Relaxed structures from a DFT study of interstitial H in amorphous In-Sn oxide (In:Sn = 5:1)

They can include metastable forms and reference structures, such as a clean host or a free molecule. Learned potentials proposed many of the starting structures, and made any amorphous part.

A periodic cell (HIn50O95Sn10, charge +1), relaxed in r2SCAN:
156
Lattice="12.5885 0 0 0 12.5885 0 0 0 12.5885" pbc="T T T"
O 3.403 7.911 0.012
In 4.409 5.959 0.11
In 7.748 7.569 0.05
Sn 10.656 5.892 0.244
In 1.357 7.065 0.228
In 7.076 4.336 0.39
O 10.694 3.761 0.528
O 2.404 2.671 0.591
In 0.286 3.423 0.577
O 0.986 9.277 0.802
O 3.751 11.619 0.926
O 6.909 0.143 1.036
In 11.341 9.165 0.996
In 4.287 9.518 0.995
O 6.29 6.242 1.071
O 10.18 11.028 1.106
O 12.164 7.037 1.382
In 1.974 0.579 1.453
O 2.755 5.836 1.508
In 8.035 10.715 1.472
O 9.551 1.54 1.709
In 11.181 0.136 1.838
O 0.049 1.622 1.771
O 8.222 8.496 1.957
O 5.942 10.112 2.147
In 5.225 12.141 2.34
O 7.681 3.672 2.411
In 2.875 3.798 2.398
O 10.265 5.692 2.364
In 9.768 3.606 2.494
O 4.981 3.765 2.481
O 0.597 4.269 2.51
In 7.702 1.309 2.724
H 5.235 2.844 2.729
O 1.193 11.75 2.743
O 3.35 9.01 2.871
In 1.214 9.648 2.892
In 6.427 8.252 3.142
O 11.607 9.255 3.091
O 2.403 1.814 3.258
In 12.36 6.042 3.348
O 7.738 11.768 3.266
O 5.673 1.314 3.403
In 9.55 7.379 3.426
In 6.442 5.089 3.457
O 5.125 6.713 3.512
In 3.095 6.854 3.493
In 0.384 2.549 3.823
O 10.996 12.182 3.809
O 1.126 7.539 3.864
O 10.851 2.756 4.021
O 2.908 4.832 4.233
O 7.66 6.75 4.197
O 4.04 11.875 4.285
In 1.972 12.442 4.648
O 9.1 8.966 4.68
O 8.13 1.606 4.836
In 10.821 10.319 4.78
O 10.895 6.369 4.9
O 6.01 9.323 4.932
In 3.943 9.82 4.911
O 1.79 10.26 4.942
In 7.573 10.747 5.051
In 10.108 0.854 5.175
O 0.416 1.039 5.218
O 8.765 4.415 5.167
O 0.212 4.249 5.327
O 5.957 4.187 5.309
In 5.235 0.743 5.391
O 3.265 7.807 5.524
In 3.941 3.746 5.602
In 10.701 4.11 5.741
O 9.315 11.557 5.739
In 1.213 8.481 5.892
Sn 7.564 3.126 6.024
O 3.591 1.807 6.131
In 7.912 7.651 6.113
O 11.75 9.068 6.216
O 6.234 11.854 6.448
O 10.729 2.129 6.734
O 0.636 6.707 6.931
In 4.269 6.758 6.934
In 11.082 7.142 6.906
O 7.956 9.571 6.968
O 6.134 2.142 7.093
Sn 0.939 4.633 7.148
O 2.989 4.909 7.123
O 3.98 10.086 7.106
O 11.4 11.766 7.099
In 0.003 0.946 7.262
O 6.148 7.59 7.277
O 1.931 12.482 7.283
O 9.108 6.71 7.619
In 5.967 9.822 7.593
O 11.21 4.91 7.732
O 1.202 2.723 7.774
In 9.112 11.185 7.818
O 8.509 0.564 7.942
O 8.363 3.541 7.901
O 1.422 9.409 7.965
In 3.011 1.635 8.24
O 5.255 5.314 8.278
In 12.046 10.273 8.311
In 6.429 0.315 8.373
Sn 2.701 10.996 8.389
In 9.842 1.856 8.679
O 3.128 7.151 8.737
O 11.598 8.169 8.812
O 4.183 12.468 8.877
In 6.324 3.566 8.982
Sn 9.356 5.09 8.951
In 0.991 7.438 8.961
O 7.165 10.991 9.021
O 1.145 5.239 9.126
O 11.747 1.071 9.209
O 4.087 3.223 9.426
Sn 3.472 5.21 9.414
In 6.486 6.926 9.358
O 10.117 10.382 9.448
O 5.489 8.944 9.513
O 0.756 11.449 9.689
O 7.532 5.165 9.819
O 6.476 1.724 9.882
O 10.141 3.41 10.053
In 12.115 4.425 10.205
O 10.541 6.056 10.318
O 2.418 1.378 10.373
O 7.975 8.11 10.447
In 10.177 8.32 10.374
O 3.083 10.36 10.418
In 3.742 8.315 10.533
O 4.809 6.452 10.639
Sn 0.413 0.77 10.749
Sn 6.782 9.983 10.765
O 1.446 8.071 10.877
O 8.766 0.476 11.075
O 0.165 2.73 11.228
In 3.758 12.268 11.231
O 2.759 4.783 11.261
O 5.827 11.699 11.256
In 10.06 11.415 11.424
Sn 3.596 2.909 11.506
O 11.552 9.828 11.529
In 1.057 10.196 11.456
Sn 6.784 0.897 11.717
O 11.344 0.469 12.03
In 9.809 2.103 12.042
O 8.324 10.293 12.007
O 4.72 1.352 12.072
O 5.169 4.069 12.143
O 12.562 5.387 12.078
O 1.512 12.258 12.147
O 5.928 8.849 12.24
O 7.771 2.584 12.256
O 10.053 7.836 12.479
O 8.667 5.638 12.566

A periodic cell (HIn50O95Sn10, charge +1), relaxed in HSE06:
156
Lattice="12.5885 0 0 0 12.5885 0 0 0 12.5885" pbc="T T T"
O 3.409 7.919 0.005
In 4.402 5.965 0.105
In 7.753 7.561 0.053
In 1.345 7.078 0.236
Sn 10.639 5.881 0.299
In 7.072 4.335 0.374
O 2.386 2.685 0.586
In 0.248 3.408 0.599
O 10.664 3.739 0.557
O 0.983 9.257 0.792
O 3.76 11.593 0.902
O 6.296 6.222 1.002
In 11.338 9.16 1.004
In 4.307 9.51 0.998
O 6.874 0.145 1.053
O 10.171 11.027 1.115
In 1.94 0.602 1.427
O 12.163 7.022 1.411
O 2.744 5.845 1.494
In 8.022 10.7 1.476
O 9.52 1.535 1.732
O 0.022 1.598 1.773
In 11.135 0.139 1.854
O 8.209 8.46 1.973
O 5.944 10.13 2.166
In 5.188 12.144 2.322
O 7.654 3.692 2.398
In 2.865 3.805 2.392
O 10.235 5.673 2.37
In 9.727 3.594 2.532
O 4.957 3.735 2.509
O 0.595 4.26 2.517
In 7.687 1.268 2.733
O 1.254 11.733 2.707
H 5.216 2.821 2.751
O 3.361 9.014 2.871
In 1.24 9.643 2.875
O 11.676 9.318 3.065
O 2.385 1.819 3.228
In 6.436 8.277 3.165
In 12.381 6.046 3.348
O 7.815 11.742 3.27
O 5.678 1.272 3.422
In 6.402 5.085 3.441
O 5.128 6.731 3.392
In 3.107 6.86 3.493
In 9.486 7.29 3.47
In 0.392 2.538 3.831
O 11.033 12.174 3.824
O 1.149 7.53 3.871
O 10.875 2.737 4.002
O 2.95 4.843 4.223
O 7.604 6.743 4.252
O 4.033 11.878 4.299
In 1.966 12.414 4.581
O 9.116 8.923 4.679
In 10.812 10.285 4.741
O 8.149 1.597 4.828
O 10.919 6.364 4.871
O 6.017 9.35 4.931
In 3.95 9.825 4.92
O 1.812 10.252 4.933
O 8.807 4.36 5.063
In 7.57 10.784 5.072
In 10.111 0.833 5.161
O 0.475 1.025 5.223
O 0.23 4.239 5.332
O 5.965 4.182 5.297
In 5.21 0.745 5.404
O 3.29 7.812 5.529
In 3.943 3.787 5.635
In 10.721 4.093 5.714
O 9.344 11.535 5.741
In 1.22 8.49 5.889
Sn 7.586 3.138 5.979
In 7.894 7.692 6.137
O 3.644 1.855 6.177
O 11.764 9.071 6.185
O 6.242 11.892 6.457
O 10.756 2.106 6.692
O 0.642 6.723 6.932
In 11.1 7.155 6.874
In 4.253 6.803 6.984
O 7.939 9.612 6.96
O 6.199 2.167 7.102
O 2.968 4.938 7.138
O 4 10.096 7.118
Sn 0.918 4.637 7.159
O 11.389 11.774 7.175
In 0.029 0.936 7.254
O 6.142 7.614 7.314
O 1.936 12.492 7.352
O 9.133 6.718 7.552
In 5.972 9.842 7.636
O 1.222 2.731 7.745
O 11.208 4.914 7.658
O 8.416 3.562 7.823
In 9.151 11.184 7.826
O 8.557 0.548 8.007
O 1.431 9.426 7.971
In 3.005 1.637 8.262
O 5.237 5.321 8.268
In 12.06 10.281 8.348
In 6.476 0.329 8.381
Sn 2.72 10.995 8.397
In 9.896 1.887 8.629
O 3.106 7.143 8.763
O 11.601 8.194 8.8
In 6.333 3.555 8.927
Sn 9.37 5.101 8.888
O 4.181 12.466 8.897
In 0.972 7.435 8.968
O 7.158 10.99 9.039
O 1.084 5.245 9.125
O 11.792 1.133 9.193
O 4.099 3.223 9.423
Sn 3.479 5.199 9.404
In 6.476 6.925 9.385
O 5.48 8.949 9.549
O 10.103 10.365 9.473
O 7.537 5.161 9.724
O 0.714 11.449 9.735
O 6.497 1.735 9.88
O 10.142 3.43 10.007
In 12.091 4.432 10.238
O 10.535 6.074 10.23
O 2.405 1.396 10.381
In 10.182 8.303 10.376
O 3.065 10.363 10.409
O 7.968 8.104 10.46
In 3.721 8.313 10.537
O 4.798 6.448 10.633
Sn 0.402 0.78 10.752
Sn 6.778 9.986 10.787
O 1.434 8.066 10.882
O 8.736 0.448 11.16
O 2.747 4.768 11.219
In 3.761 12.266 11.217
O 0.142 2.734 11.255
O 5.829 11.702 11.264
In 10.048 11.4 11.442
Sn 3.583 2.912 11.502
In 1.041 10.202 11.467
O 11.541 9.823 11.553
Sn 6.769 0.898 11.725
O 11.321 0.471 12.005
O 4.708 1.353 12.042
O 8.316 10.277 12.027
In 9.782 2.087 12.062
O 12.505 5.389 12.101
O 1.506 12.273 12.144
O 5.129 4.064 12.184
O 7.753 2.583 12.256
O 5.946 8.86 12.268
O 8.674 5.634 12.539
O 10.074 7.815 12.484

A periodic cell (HIn50O95Sn10, charge -1), relaxed in r2SCAN:
156
Lattice="12.5885 0 0 0 12.5885 0 0 0 12.5885" pbc="T T T"
Sn 10.662 5.819 0.119
In 7.803 7.467 0.068
In 1.314 7.054 0.199
In 7.113 4.226 0.297
In 4.508 6.236 0.422
O 10.742 3.71 0.528
O 2.382 2.644 0.612
In 0.328 3.368 0.575
O 3.741 11.415 0.615
O 0.864 9.231 0.827
O 7.042 0.15 1.018
In 11.24 9.103 0.981
In 4.343 9.443 1.148
O 10.259 11.034 1.134
O 4.69 4.082 1.173
O 6.512 6.022 1.189
O 12.056 6.988 1.284
In 1.977 0.432 1.409
In 8.067 10.736 1.459
O 2.576 6.114 1.617
O 9.64 1.457 1.766
O 0.184 1.641 1.911
In 5.096 12.398 1.921
In 11.312 0.073 2.047
O 8.261 8.467 1.953
O 4.859 7.568 2.249
O 5.972 10.37 2.179
H 3.483 0.864 2.293
In 2.879 4.104 2.263
O 10.149 5.635 2.292
O 7.602 3.538 2.385
In 9.725 3.533 2.453
O 0.599 4.383 2.466
O 0.941 11.795 2.778
In 7.816 1.133 2.871
In 1.046 9.683 2.908
O 3.136 9.341 2.974
In 6.486 8.417 3.113
O 11.514 9.123 3.079
In 6.228 4.959 3.268
In 12.262 6.114 3.259
O 8.178 11.621 3.328
In 3.163 7.149 3.43
In 9.316 7.124 3.449
O 5.819 0.955 3.513
O 2.574 2.804 3.821
O 4.12 5.242 3.801
In 0.433 2.73 3.881
O 1.098 7.497 3.893
O 10.908 2.944 3.987
O 11.027 12.076 4.004
O 7.264 6.654 4.143
O 3.658 11.976 4.551
O 8.922 8.712 4.702
In 10.646 10.121 4.703
O 8.388 1.606 4.881
O 10.832 6.32 4.861
O 5.864 9.309 4.901
In 1.622 12.277 4.91
O 5.961 3.814 5.045
In 3.813 9.937 4.972
O 1.537 10.194 5.004
In 7.433 10.731 5.036
O 0.365 1.206 5.267
In 3.846 3.633 5.28
In 5.041 0.694 5.446
O 0.211 4.305 5.41
In 10.139 0.566 5.53
O 8.694 4.516 5.459
O 3.295 7.81 5.507
In 10.677 4.049 5.764
O 9.251 11.249 5.848
In 1.162 8.389 5.899
Sn 7.551 3.024 6.055
In 7.771 7.472 6.137
O 11.646 9.014 6.212
O 3.563 1.884 6.351
O 6.12 11.712 6.412
O 2.935 4.912 6.673
O 10.674 2.134 6.849
In 11.025 7.086 6.888
O 6.152 1.917 6.953
In 4.133 6.599 6.984
O 0.608 6.669 6.988
O 7.761 9.392 6.989
O 11.477 11.869 6.96
Sn 1.001 4.623 7.189
O 3.844 10.028 7.158
O 6.003 7.423 7.301
O 1.832 12.457 7.272
In 12.566 1.058 7.358
O 9.079 6.671 7.616
In 5.822 9.758 7.608
O 8.517 0.418 7.818
O 11.203 4.902 7.77
O 1.132 2.765 7.948
O 1.353 9.353 7.93
In 8.903 10.964 7.888
O 8.258 3.414 8.042
In 11.97 10.275 8.176
In 6.394 0.265 8.283
In 3.013 1.677 8.363
Sn 2.583 11.011 8.424
O 5.109 5.151 8.467
In 9.698 1.716 8.811
O 3.119 7.061 8.831
O 11.551 8.131 8.775
O 4.231 12.412 8.808
Sn 9.396 5.026 8.929
In 0.95 7.427 8.978
O 7.084 10.938 9.033
O 1.264 5.213 9.198
O 11.643 0.958 9.272
In 6.357 3.612 9.345
In 6.45 6.932 9.395
O 10.119 10.355 9.404
O 5.468 8.928 9.561
O 0.623 11.293 9.665
O 6.456 1.612 9.841
O 3.721 3.184 9.791
Sn 3.518 5.219 9.788
O 7.624 5.292 9.779
O 10.172 3.365 10.056
O 2.3 0.881 10.195
In 12.167 4.313 10.16
O 10.602 6.003 10.332
In 10.178 8.291 10.347
O 7.989 8.145 10.414
O 3.027 10.356 10.363
In 3.698 8.344 10.544
Sn 0.374 0.658 10.751
O 4.882 6.55 10.818
Sn 6.813 9.924 10.809
O 8.871 0.488 10.872
O 1.383 8.053 10.88
In 3.83 12.259 11.138
O 0.218 2.641 11.218
O 5.705 3.994 11.334
O 5.888 11.67 11.281
In 10.126 11.41 11.421
O 11.493 9.754 11.509
In 1.015 10.146 11.478
Sn 6.899 0.835 11.658
O 2.968 4.995 11.705
Sn 3.976 3.138 11.983
O 0.015 5.306 12.034
O 8.368 10.383 11.99
O 11.346 0.455 12.095
In 9.919 2.036 12.073
O 4.823 1.313 12.2
O 7.902 2.488 12.218
O 1.294 12.145 12.23
O 6.086 8.783 12.35
O 8.698 5.531 12.421
O 9.985 7.782 12.436
O 3.346 8.041 12.565

A periodic cell (HIn50O95Sn10, charge -1), relaxed in HSE06:
156
Lattice="12.5885 0 0 0 12.5885 0 0 0 12.5885" pbc="T T T"
In 7.811 7.477 0.08
Sn 10.643 5.817 0.178
In 1.304 7.071 0.21
In 7.103 4.243 0.291
In 4.501 6.245 0.423
O 10.713 3.688 0.535
O 2.37 2.665 0.607
In 0.301 3.347 0.586
O 3.752 11.412 0.603
O 0.86 9.23 0.819
O 7.022 0.157 1.027
In 11.241 9.11 0.99
O 4.671 4.091 1.144
In 4.338 9.442 1.147
O 10.261 11.049 1.146
O 6.498 6.028 1.177
O 12.056 6.992 1.315
In 1.955 0.419 1.397
In 8.061 10.735 1.468
O 2.57 6.131 1.617
O 9.623 1.444 1.791
O 0.173 1.617 1.91
In 5.093 12.381 1.921
O 8.262 8.454 1.972
In 11.296 0.069 2.098
In 2.88 4.115 2.245
O 4.854 7.577 2.247
O 5.968 10.363 2.158
H 3.461 0.849 2.278
O 10.122 5.631 2.284
O 7.592 3.565 2.38
In 9.701 3.527 2.467
O 0.603 4.378 2.455
O 0.951 11.783 2.783
In 7.806 1.096 2.888
In 1.058 9.678 2.905
O 3.139 9.337 2.977
In 6.482 8.417 3.098
O 11.543 9.172 3.072
In 6.239 4.964 3.285
In 12.285 6.108 3.26
O 8.151 11.592 3.342
In 3.172 7.147 3.435
O 5.811 0.927 3.517
In 9.298 7.087 3.479
O 2.585 2.841 3.816
O 4.138 5.244 3.781
In 0.456 2.736 3.884
O 10.948 2.984 3.949
O 1.115 7.486 3.902
O 10.999 12.062 4.033
O 7.253 6.664 4.156
O 3.668 11.957 4.582
O 8.942 8.686 4.723
In 10.648 10.098 4.713
O 10.855 6.326 4.827
O 8.409 1.59 4.872
O 5.873 9.312 4.876
In 1.636 12.248 4.896
In 3.821 9.921 4.981
O 1.555 10.177 5.002
O 5.964 3.822 5.052
In 7.43 10.723 5.066
O 0.415 1.193 5.24
In 3.851 3.641 5.278
O 0.225 4.296 5.423
O 8.719 4.467 5.375
In 5.047 0.682 5.455
O 3.308 7.805 5.515
In 10.116 0.519 5.573
In 10.691 4.036 5.737
In 1.169 8.384 5.902
O 9.251 11.21 5.881
Sn 7.564 3.022 6.023
In 7.739 7.508 6.146
O 11.66 9.003 6.205
O 3.62 1.906 6.373
O 6.128 11.71 6.431
O 2.938 4.931 6.654
O 10.694 2.118 6.811
O 6.209 1.878 6.91
In 11.031 7.081 6.864
In 4.125 6.604 7.008
O 0.613 6.673 6.989
O 7.718 9.409 7.001
O 11.502 11.868 6.961
Sn 1.014 4.628 7.192
O 3.845 10.031 7.17
In 0.01 1.056 7.322
O 5.989 7.42 7.331
O 1.849 12.45 7.272
O 9.077 6.68 7.555
O 11.16 4.92 7.698
In 5.804 9.791 7.653
O 8.56 0.407 7.866
O 1.169 2.758 7.892
O 1.355 9.352 7.937
In 8.887 10.948 7.919
O 8.263 3.437 7.995
In 11.972 10.274 8.178
In 6.421 0.285 8.287
In 3.017 1.677 8.367
Sn 2.577 11.012 8.427
O 5.109 5.12 8.479
In 9.757 1.752 8.762
O 11.549 8.141 8.768
O 4.239 12.415 8.811
Sn 9.407 5.047 8.877
O 3.106 7.025 8.856
In 0.932 7.416 8.984
O 7.078 10.949 9.055
O 11.687 1.001 9.234
O 1.191 5.21 9.188
In 6.408 3.631 9.354
In 6.462 6.955 9.413
O 10.121 10.351 9.409
O 5.466 8.944 9.588
O 7.643 5.317 9.73
O 0.604 11.286 9.669
O 6.473 1.633 9.835
O 3.656 3.19 9.827
Sn 3.564 5.218 9.811
O 10.171 3.387 10.004
O 2.288 0.847 10.174
In 12.136 4.332 10.201
O 10.589 6.014 10.277
O 7.997 8.164 10.416
In 10.19 8.275 10.352
O 3.017 10.356 10.35
In 3.684 8.345 10.539
Sn 0.368 0.67 10.737
O 4.896 6.567 10.811
Sn 6.815 9.931 10.832
O 8.833 0.465 10.949
O 1.373 8.052 10.883
In 3.837 12.257 11.122
O 0.215 2.65 11.225
O 5.697 4.003 11.319
O 5.891 11.677 11.286
In 10.113 11.401 11.438
O 11.476 9.753 11.524
In 0.994 10.152 11.471
Sn 6.881 0.846 11.665
O 2.979 5.026 11.704
O 11.328 0.459 12.037
Sn 3.964 3.148 11.979
O 8.366 10.37 12.017
In 9.881 2.002 12.114
O 12.548 5.314 12.064
O 4.809 1.326 12.163
O 7.878 2.498 12.229
O 1.27 12.15 12.224
O 8.692 5.547 12.416
O 10.002 7.771 12.445
O 6.106 8.78 12.357
O 3.355 8.048 12.555

A periodic cell (HIn50O95Sn10, charge -1), relaxed in r2SCAN:
156
Lattice="12.5885 0 0 0 12.5885 0 0 0 12.5885" pbc="T T T"
O 3.39 8.027 0.025
In 1.312 7.084 0.246
In 7.093 4.327 0.303
Sn 10.69 5.843 0.268
In 4.436 6.177 0.367
O 2.358 2.642 0.603
In 0.295 3.358 0.601
O 10.735 3.704 0.616
O 3.731 11.472 0.629
O 6.45 6.233 0.733
O 0.919 9.251 0.829
In 11.285 9.162 1.015
In 4.368 9.526 1.034
O 6.946 0.117 1.058
O 10.216 11.058 1.125
O 4.671 4.107 1.185
In 1.985 0.459 1.406
O 12.082 7.027 1.387
In 8.021 10.72 1.446
O 2.563 6.082 1.62
O 9.54 1.524 1.801
O 0.16 1.607 1.91
O 8.243 8.474 1.942
In 11.209 0.148 1.96
In 5.024 12.375 2.098
H 3.528 0.957 2.231
O 5.926 10.315 2.223
In 2.854 4.023 2.293
O 7.509 3.825 2.414
O 10.196 5.643 2.376
In 9.615 3.581 2.539
O 0.601 4.343 2.5
O 5.071 6.982 2.656
In 7.778 1.089 2.879
O 3.297 9.168 2.908
In 1.177 9.692 2.91
O 1.176 11.795 2.856
In 6.466 8.383 3.103
O 11.635 9.265 3.088
In 12.313 6.078 3.339
O 8.116 11.607 3.314
In 6.069 5.104 3.384
O 5.81 1.086 3.542
In 3.148 7.037 3.478
In 9.355 7.174 3.472
O 2.526 2.624 3.806
In 0.397 2.661 3.895
O 3.878 5.058 3.911
O 1.122 7.51 3.928
O 11.023 12.147 3.923
O 10.868 2.887 4.014
O 7.373 6.692 4.203
O 3.845 11.912 4.431
O 9.027 8.793 4.702
In 10.747 10.208 4.733
O 8.341 1.654 4.866
O 10.856 6.342 4.896
O 5.942 9.264 4.933
In 1.814 12.323 4.906
In 3.902 9.868 4.952
O 1.707 10.185 4.997
In 7.525 10.664 5.051
O 5.892 3.969 5.187
O 0.385 1.123 5.273
In 3.755 3.508 5.328
In 10.156 0.675 5.421
O 0.225 4.304 5.385
O 8.719 4.511 5.415
In 5.147 0.645 5.474
O 3.343 7.762 5.534
In 10.688 4.068 5.771
O 9.293 11.353 5.816
In 1.23 8.407 5.927
Sn 7.517 3.087 6.049
In 7.816 7.496 6.147
O 11.727 9.042 6.214
O 3.559 1.725 6.329
O 6.215 11.695 6.437
O 10.706 2.134 6.835
O 2.931 4.82 6.773
In 11.071 7.125 6.893
O 6.162 1.924 6.963
In 4.185 6.515 6.969
O 0.629 6.67 6.99
O 7.854 9.41 6.997
O 11.457 11.826 6.987
O 3.91 10.058 7.136
Sn 0.962 4.607 7.208
O 6.038 7.432 7.308
O 1.849 12.409 7.26
In 12.574 0.997 7.351
O 9.128 6.683 7.603
In 5.886 9.749 7.596
O 11.242 4.881 7.761
O 8.528 0.46 7.867
O 1.137 2.722 7.904
In 8.99 11.032 7.865
O 8.274 3.464 8.022
O 1.41 9.349 7.956
In 12.017 10.276 8.213
In 6.425 0.277 8.323
In 3.004 1.668 8.37
Sn 2.639 10.994 8.419
O 5.137 5.147 8.456
In 9.731 1.775 8.779
O 3.12 7.048 8.789
O 11.596 8.165 8.788
O 4.236 12.427 8.823
Sn 9.399 5.064 8.922
In 0.98 7.418 8.987
O 7.137 10.946 9.012
O 1.242 5.204 9.215
O 11.639 0.953 9.278
In 6.37 3.632 9.36
In 6.44 6.941 9.406
O 10.133 10.371 9.429
O 5.479 8.95 9.549
Sn 3.5 5.21 9.742
O 0.654 11.311 9.672
O 3.715 3.185 9.76
O 7.636 5.317 9.8
O 6.484 1.645 9.86
O 10.145 3.387 10.082
O 2.287 0.907 10.221
In 12.132 4.381 10.212
O 10.617 6.042 10.262
O 7.998 8.162 10.422
In 10.216 8.31 10.362
O 3.053 10.362 10.386
In 3.704 8.343 10.541
Sn 0.358 0.692 10.772
O 4.828 6.557 10.756
Sn 6.811 9.98 10.779
O 1.424 8.051 10.899
O 8.827 0.514 10.962
In 3.833 12.293 11.135
O 0.195 2.682 11.223
O 5.889 11.723 11.234
O 5.68 4.015 11.328
In 10.107 11.441 11.431
O 11.515 9.803 11.538
In 1.032 10.168 11.474
Sn 6.859 0.879 11.712
O 2.943 4.984 11.67
Sn 3.96 3.154 11.97
O 8.367 10.364 11.988
O 11.302 0.521 12.125
In 9.861 2.119 12.064
O 12.574 5.347 12.093
O 4.796 1.346 12.168
O 7.841 2.525 12.324
O 6.039 8.916 12.327
O 1.24 12.163 12.255
O 8.781 5.542 12.474
O 10.055 7.808 12.456
In 7.857 7.542 12.568

A periodic cell (HIn50O95Sn10, charge -1), relaxed in HSE06:
156
Lattice="12.5885 0 0 0 12.5885 0 0 0 12.5885" pbc="T T T"
O 3.399 8.044 0.011
In 7.095 4.355 0.29
Sn 10.681 5.842 0.329
In 1.303 7.097 0.253
In 4.424 6.188 0.354
O 2.354 2.646 0.604
In 0.275 3.336 0.616
O 10.716 3.688 0.629
O 6.431 6.257 0.634
O 3.739 11.477 0.598
O 0.913 9.246 0.816
In 11.288 9.169 1.013
In 4.366 9.537 1.028
O 6.967 0.108 1.064
O 10.223 11.074 1.134
O 4.648 4.119 1.158
In 1.973 0.443 1.395
O 12.086 7.022 1.41
In 8.011 10.686 1.44
O 2.57 6.109 1.617
O 9.521 1.514 1.844
O 0.157 1.581 1.914
In 11.186 0.156 2.007
O 8.234 8.448 1.956
In 5.047 12.399 2.03
H 3.522 0.927 2.241
O 5.918 10.32 2.21
In 2.859 4.043 2.282
O 7.504 3.936 2.39
O 10.176 5.641 2.38
O 0.62 4.347 2.483
In 9.577 3.575 2.557
O 5.099 6.974 2.648
O 1.194 11.77 2.844
In 7.825 0.961 2.937
O 3.306 9.162 2.906
In 1.188 9.675 2.898
In 6.46 8.394 3.101
O 11.656 9.286 3.067
In 12.329 6.071 3.339
O 8.148 11.501 3.332
In 6.077 5.115 3.422
In 3.173 7.042 3.477
In 9.321 7.119 3.516
O 5.853 0.977 3.563
O 2.544 2.667 3.806
In 0.423 2.673 3.894
O 3.902 5.069 3.904
O 1.141 7.491 3.928
O 10.921 2.958 3.957
O 11 12.12 3.953
O 7.347 6.702 4.247
O 3.807 11.908 4.516
O 9.025 8.755 4.724
In 10.721 10.161 4.706
O 8.401 1.601 4.879
O 10.877 6.343 4.874
O 5.933 9.273 4.916
In 1.779 12.276 4.891
In 3.895 9.866 4.969
O 1.701 10.156 4.982
In 7.512 10.652 5.094
O 5.906 3.924 5.17
O 0.422 1.125 5.252
In 3.754 3.534 5.333
O 8.741 4.438 5.313
O 0.243 4.302 5.393
In 5.126 0.633 5.493
In 10.171 0.581 5.513
O 3.346 7.766 5.538
In 10.704 4.053 5.735
In 1.222 8.397 5.921
O 9.3 11.278 5.868
Sn 7.543 3.056 6.012
In 7.77 7.521 6.17
O 11.723 9.04 6.199
O 3.622 1.786 6.38
O 6.213 11.692 6.46
O 2.915 4.86 6.747
O 10.735 2.127 6.803
O 6.227 1.882 6.927
In 11.068 7.126 6.871
In 4.158 6.537 7.001
O 0.617 6.68 6.996
O 7.797 9.412 7.023
O 11.499 11.862 6.977
Sn 0.961 4.62 7.21
O 3.895 10.056 7.159
In 0.034 1.021 7.332
O 6.01 7.428 7.349
O 1.87 12.42 7.265
O 9.125 6.673 7.535
In 5.852 9.777 7.644
O 11.212 4.882 7.696
O 8.576 0.439 7.914
O 1.171 2.738 7.875
O 1.396 9.358 7.947
In 8.951 10.999 7.909
O 8.294 3.475 7.97
In 12.01 10.292 8.195
In 6.456 0.299 8.329
In 3.01 1.674 8.387
Sn 2.619 11.002 8.426
O 5.102 5.114 8.462
In 9.788 1.805 8.728
O 3.089 7.034 8.808
O 11.583 8.188 8.774
O 4.241 12.431 8.833
Sn 9.405 5.071 8.863
In 0.954 7.428 8.989
O 7.118 10.958 9.037
O 1.193 5.21 9.21
O 11.685 0.999 9.251
In 6.389 3.652 9.363
In 6.436 6.96 9.433
O 10.138 10.376 9.433
O 5.474 8.966 9.584
O 7.641 5.332 9.73
O 0.638 11.307 9.665
O 3.659 3.189 9.803
Sn 3.501 5.209 9.756
O 6.5 1.668 9.857
O 10.141 3.394 10.051
O 2.278 0.881 10.214
In 12.107 4.403 10.243
O 10.61 6.052 10.177
O 8 8.174 10.43
In 10.226 8.305 10.364
O 3.039 10.367 10.373
In 3.681 8.348 10.533
O 4.813 6.571 10.732
Sn 0.353 0.71 10.77
Sn 6.809 9.993 10.805
O 1.409 8.054 10.901
O 8.802 0.5 11.025
In 3.854 12.299 11.108
O 0.19 2.698 11.234
O 5.904 11.744 11.246
O 5.677 4.015 11.317
O 11.502 9.813 11.547
In 1.013 10.179 11.464
In 10.102 11.447 11.457
Sn 6.864 0.899 11.72
O 2.946 5.005 11.671
Sn 3.956 3.165 11.975
O 8.377 10.349 11.998
O 11.286 0.541 12.084
In 9.845 2.124 12.056
O 12.524 5.358 12.11
O 4.802 1.357 12.16
O 7.837 2.543 12.338
O 6.057 8.947 12.348
O 1.207 12.167 12.252
O 8.794 5.559 12.457
O 10.079 7.801 12.457
In 7.873 7.554 12.568
